r2SCAN meta-GGA gives C15 TaBe2 a net magnetization of 0.00 μB per atom.
r2SCAN meta-GGA predicts that KNaCuAs (Pmma) has a net magnetization of 0.00 μB per atom.
r2SCAN+rVV10 gives Mg3CdSe4 (P-43m) a net magnetization of 0.00 μB per atom.
DFT (PBE) gives calcium nitride (Ca4N5) (Pbam) a net magnetization of 0.00 μB per atom.
r2SCAN meta-GGA gives Rb2TiIrO6 (Cmc21) a net magnetization of 0.00 μB per atom.
HSEsol predicts that Cs2Ba3GeCl4 (Cmmm) has a net magnetization of 0.00 μB per atom.
r2SCAN meta-GGA gives lithium titanium sulfide (Li2TiS3) (C2/m) a net magnetization of 0.00 μB per atom.
r2SCAN meta-GGA gives sodium lithium chromium oxide (NaLiCrO4) (I212121) a net magnetization of 0.00 μB per atom.
r2SCAN+rVV10 gives LiNbVF6 (P42nm) a net magnetization of 0.00 μB per atom.
r2SCANh predicts that barium cadmium oxide (BaCdO2) (Pnma) has a net magnetization of 0.00 μB per atom.
r2SCAN+U gives nickel aluminum oxide (Ni4AlO8) (P-1) a net magnetization of 0.23 μB per atom.
r2SCAN+U gives KBiFe2O5 (C2/c) a net magnetization of 0.00 μB per atom.
r2SCAN meta-GGA predicts that intermetallic Sc3Ni2ZnAl3 (P-6) has a net magnetization of 0.00 μB per atom.
r2SCAN meta-GGA gives TaNbCo4In2 (P4/mmm) a net magnetization of 0.50 μB per atom.
r2SCAN meta-GGA gives CaCd2Si2 (I4/mmm) a net magnetization of 0.00 μB per atom.
r2SCAN meta-GGA predicts that SrHI (P4/nmm) has a net magnetization of 0.00 μB per atom.
r2SCAN+rVV10 gives sodium iridium arsenide (NaIr2As2) (I4/mmm) a net magnetization of 0.00 μB per atom.
r2SCAN+U predicts that K2Fe2O(AsO4)2 (P-1) has a net magnetization of 0.00 μB per atom.
r2SCAN meta-GGA predicts that lead vanadium oxide (Pb2VO4) (I4/mmm) (remark: the magnetic order is undecided) has a net magnetization of 0.00 μB per atom.
r2SCAN meta-GGA predicts that barium nickel phosphide (BaNi2P2) (I4/mmm) has a net magnetization of 0.00 μB per atom.
DFT (PBE) gives lithium copper hafnium sulfide (Li2Cu2HfS4) (I-42m) a net magnetization of 0.00 μB per atom.
r2SCAN+U predicts that GaTiF6 (P-1) has a net magnetization of 0.12 μB per atom.
r2SCAN meta-GGA predicts that lithium iron molybdenum oxide (Li3Fe2MoO6) (C2/m) has a net magnetization of 0.00 μB per atom.
DFT (PBE) gives gadolinium cobalt silicide (GdCoSi2) (Cmcm) a net magnetization of 0.00 μB per atom.